Simulation summary

Crystal, System, Theory, Remark, Result
the gas-phase ligand exchange Rh(acac)(cod) + Al(CH3)2Cl → Rh(cod)Cl + Al(acac)(CH3)2, "acac: acetylacetonate, cod: 1,5-cyclooctadiene", r²SCAN-D4//ωB97X-D3(BJ), not checked against measurements, enthalpy change of the reaction at 298 K -41.2 kJ mol⁻¹
the gas-phase ligand exchange MoH3Cl2 + SiH4 → MoH4Cl + SiH3Cl, -, PBE0-D3(BJ)//ωB97X-D3(BJ), not checked against measurements, enthalpy change of the reaction at 298 K 68.6 kJ mol⁻¹
gas-phase ligand exchange PtH(MeCp)(CH3)2 + BH3 → PtH2(MeCp)(CH3) + BH2CH3, -, PW6B95-D3(BJ)//ωB97X-D3(BJ), not checked against measurements, enthalpy change of the reaction at 298 K -77.1 kJ mol⁻¹
the gas-phase ligand exchange Ni(CH2CHCH2)Cp + Al(C2H5)3 → Ni(C2H5)Cp + Al(CH2CHCH2)(C2H5)2, -, r²SCAN-D4//ωB97X-D3(BJ), not checked against measurements, enthalpy change of the reaction at 298 K 90.2 kJ mol⁻¹
gas-phase abstraction pathway from RuCl2(CO)3 + CH3 to RuCl(CO)3 + CH3Cl, -, PW6B95-D3(BJ)//ωB97X-D3(BJ), the same calculation in ωB97M-V missed its lab check on transition metals' reaction enthalpies, enthalpy change of the reaction at 298 K -65.9 kJ mol⁻¹
gas-phase reaction WCl5 + SiH3OH → W(OSiH3)Cl4 + HCl, "second reactant: a molecular model of a lone silanol, in its smallest model; surface modeled: silica", CCSD(T)//ωB97X-D3(BJ), not checked against measurements; strong spin-orbit coupling is left out, enthalpy change of the reaction at 298 K -47.5 kJ mol⁻¹
the gas-phase abstraction Ir(EtCp)(CO)2 + H → Ir(cyclo[C(CH2CH2)CHCHCHCH])(CO)2 + H2, -, r²SCAN-D4//ωB97X-D3(BJ), the same calculation in ωB97M-V missed its lab check on transition metals' reaction enthalpies, enthalpy change of the reaction at 298 K -25.9 kJ mol⁻¹
gas-phase oxidative addition RhCp(CO) + HF → RhHCpF(CO), -, PW6B95-D3(BJ)//ωB97X-D3(BJ), the same calculation in ωB97M-V missed its lab check on transition metals' reaction enthalpies, enthalpy change of the reaction at 298 K -59.2 kJ mol⁻¹
the gas-phase protolysis MoOCl3 + HN(CH3)2 → MoO(N(CH3)2)Cl2 + HCl, -, CCSD(T)//ωB97X-D3(BJ), the same calculation in ωB97M-V missed its lab check on transition metals' reaction enthalpies, enthalpy change of the reaction at 298 K -12.4 kJ mol⁻¹
abstraction reaction IrH(PF3)4 + H → Ir(PF3)4 + H2 in the gas phase, -, PBE0-D3(BJ)//ωB97X-D3(BJ), the same calculation in ωB97M-V missed its lab check on transition metals' reaction enthalpies; strong spin-orbit coupling is left out, enthalpy change of the reaction at 298 K -80.3 kJ mol⁻¹
Mo(CH2CHCH2)4 + Si2H6 → MoH(CH2CHCH2)3 + CH2CHCH2SiH2SiH3 (gas-phase ligand exchange), -, ωB97M-V//ωB97X-D3(BJ), not checked against measurements, enthalpy change of the reaction at 298 K 41.6 kJ mol⁻¹; reaction Gibbs energy ΔrG at 100 °C and 1 bar 13.2 kJ mol⁻¹; reaction Gibbs energy ΔrG at 200 °C and 1 bar 6.6 kJ mol⁻¹; reaction Gibbs energy ΔrG at 300 °C and 1 bar 0.1 kJ mol⁻¹; reaction Gibbs energy ΔrG at 400 °C and 1 bar -6.2 kJ mol⁻¹
the gas-phase oxidative addition Ru(CO)3 + GeH4 → RuH(GeH3)(CO)3, -, PW6B95-D3(BJ)//ωB97X-D3(BJ), the same calculation in ωB97M-V missed its lab check on transition metals' reaction enthalpies, enthalpy change of the reaction at 298 K -155.0 kJ mol⁻¹
Ta(N(CH3)2)5(g) + H2O2(g) → Ta(N(CH3)2)4(OOH)(g) + HN(CH3)2(g), -, PBE0-D3(BJ)//ωB97X-D3(BJ), the same calculation in ωB97M-V missed its lab check on transition metals' reaction enthalpies, enthalpy change of the reaction at 298 K -69.4 kJ mol⁻¹
SiHCl3 + GeH4 → SiH2Cl2 + GeH3Cl (gas-phase ligand exchange), -, ωB97M-V//ωB97X-D3(BJ), not checked against measurements, enthalpy change of the reaction at 298 K 29.3 kJ mol⁻¹; reaction Gibbs energy ΔrG at 100 °C and 1 bar 22.1 kJ mol⁻¹; reaction Gibbs energy ΔrG at 200 °C and 1 bar 20.1 kJ mol⁻¹; reaction Gibbs energy ΔrG at 300 °C and 1 bar 18.3 kJ mol⁻¹; reaction Gibbs energy ΔrG at 400 °C and 1 bar 16.4 kJ mol⁻¹
TiH3Br + BH3 → TiH4 + BH2Br (gas-phase ligand exchange), -, PW6B95-D3(BJ)//ωB97X-D3(BJ), not checked against measurements, enthalpy change of the reaction at 298 K 122.7 kJ mol⁻¹
formation of MoHBr4I from MoBr4 and HI by gas-phase oxidative addition, -, ωB97M-V//ωB97X-D3(BJ), "this method missed its lab check on transition metals' reaction enthalpies; a species has a lower, rearranged form", enthalpy change of the reaction at 298 K 143.8 kJ mol⁻¹; reaction Gibbs energy ΔrG at 100 °C and 1 bar 198.4 kJ mol⁻¹; reaction Gibbs energy ΔrG at 200 °C and 1 bar 212.9 kJ mol⁻¹; reaction Gibbs energy ΔrG at 300 °C and 1 bar 227.2 kJ mol⁻¹; reaction Gibbs energy ΔrG at 400 °C and 1 bar 241.4 kJ mol⁻¹
the gas-phase ligand exchange Rh(CH2CHCH2)(CO)2 + Ga(CH3)3 → Rh(CH3)(CO)2 + Ga(CH2CHCH2)(CH3)2, -, ωB97M-V//ωB97X-D3(BJ), not checked against measurements, enthalpy change of the reaction at 298 K 160.5 kJ mol⁻¹; reaction Gibbs energy ΔrG at 100 °C and 1 bar 147.3 kJ mol⁻¹; reaction Gibbs energy ΔrG at 200 °C and 1 bar 143.9 kJ mol⁻¹; reaction Gibbs energy ΔrG at 300 °C and 1 bar 140.6 kJ mol⁻¹; reaction Gibbs energy ΔrG at 400 °C and 1 bar 137.3 kJ mol⁻¹
TiH3Br + AlH3 → TiH4 + AlH2Br (gas-phase ligand exchange), -, CCSD(T)//ωB97X-D3(BJ), not checked against measurements, enthalpy change of the reaction at 298 K 59.2 kJ mol⁻¹
the gas-phase protolysis YCl3 + CH3OH → Y(CH3O)Cl2 + HCl, -, r²SCAN-D4//ωB97X-D3(BJ), the same calculation in ωB97M-V missed its lab check on transition metals' reaction enthalpies, enthalpy change of the reaction at 298 K 29.6 kJ mol⁻¹
the gas-phase insertion Ti(CH3)2Cp2 + SiH2 → Ti(SiH2CH3)(CH3)Cp2, -, PW6B95-D3(BJ)//ωB97X-D3(BJ), the same calculation in ωB97M-V missed its lab check on transition metals' reaction enthalpies, enthalpy change of the reaction at 298 K -291.2 kJ mol⁻¹
the gas-phase oxidative addition CuI + H2O → CuH(OH)I, -, PBE0-D3(BJ)//ωB97X-D3(BJ), "the same calculation in ωB97M-V missed its lab check on transition metals' reaction enthalpies; a species has a lower, rearranged form; a species is a high-lying triplet, not what would really form", enthalpy change of the reaction at 298 K 225.6 kJ mol⁻¹
gas-phase ligand exchange W((CH3)3CN)2(N(CH3)2)2 + Si2H6 → WH((CH3)3CN)2(N(CH3)2) + CH3N(CH3)SiH2SiH3, -, r²SCAN-D4//ωB97X-D3(BJ), not checked against measurements, enthalpy change of the reaction at 298 K 30.1 kJ mol⁻¹
the gas-phase ligand exchange Mo(CH3)3Cl2 + Al(CH3)3 → Mo(CH3)4Cl + Al(CH3)2Cl, -, PW6B95-D3(BJ)//ωB97X-D3(BJ), not checked against measurements, enthalpy change of the reaction at 298 K -23.9 kJ mol⁻¹
homogeneous gas-phase protolytic reaction between In(CH3)2(NH2) and NH3 producing In(CH3)(NH2)2 and CH4, -, PBE0-D3(BJ)//ωB97X-D3(BJ), -, enthalpy change of the reaction at 298 K -28.9 kJ mol⁻¹
SiH2I2 + SnCl4 → SiHClI2 + SnHCl3 (gas-phase ligand exchange), -, PBE0-D3(BJ)//ωB97X-D3(BJ), not checked against measurements, enthalpy change of the reaction at 298 K -19.9 kJ mol⁻¹
the gas-phase silylation ScBr3 + Si2Cl6 → Sc(SiCl3)Br2 + SiBrCl3, -, PW6B95-D3(BJ)//ωB97X-D3(BJ), not checked against measurements; an atom bridges the metal and another atom in the product, enthalpy change of the reaction at 298 K 60.4 kJ mol⁻¹
insertion channel of the gas-phase GeH2 + MoO2Cl2 reaction leading to MoO2(GeH2Cl)Cl, -, r²SCAN-D4//ωB97X-D3(BJ), the same calculation in ωB97M-V missed its lab check on transition metals' reaction enthalpies, enthalpy change of the reaction at 298 K -138.4 kJ mol⁻¹
homogeneous gas-phase protolytic reaction between SiCl3F and HCl producing SiCl4 and HF, -, PW6B95-D3(BJ)//ωB97X-D3(BJ), -, enthalpy change of the reaction at 298 K 51.3 kJ mol⁻¹
RhCl(CO)2 + In(CH3)3 → Rh(CH3)(CO)2 + In(CH3)2Cl (gas-phase ligand exchange), -, CCSD(T)//ωB97X-D3(BJ), not checked against measurements, enthalpy change of the reaction at 298 K -20.9 kJ mol⁻¹
gas-phase oxidative addition Rh(hfac)(CO) + N2H4 → Rh(hfac)(NH2)2(CO), hfac: hexafluoroacetylacetonate, PBE0-D3(BJ)//ωB97X-D3(BJ), the same calculation in ωB97M-V missed its lab check on transition metals' reaction enthalpies, enthalpy change of the reaction at 298 K -117.0 kJ mol⁻¹
the gas-phase ligand exchange Al(CH3CH(CH3)O)(CH3)2 + GeH4 → AlH(CH3)2 + GeH3OCH(CH3)2, -, ωB97M-V//ωB97X-D3(BJ), not checked against measurements, enthalpy change of the reaction at 298 K 122.0 kJ mol⁻¹; reaction Gibbs energy ΔrG at 100 °C and 1 bar 114.2 kJ mol⁻¹; reaction Gibbs energy ΔrG at 200 °C and 1 bar 111.5 kJ mol⁻¹; reaction Gibbs energy ΔrG at 300 °C and 1 bar 108.8 kJ mol⁻¹; reaction Gibbs energy ΔrG at 400 °C and 1 bar 105.9 kJ mol⁻¹
MoH2(O)Cl2 + BH3 → MoH3(O)Cl + BH2Cl (gas-phase ligand exchange), -, r²SCAN-D4//ωB97X-D3(BJ), not checked against measurements, enthalpy change of the reaction at 298 K -4.8 kJ mol⁻¹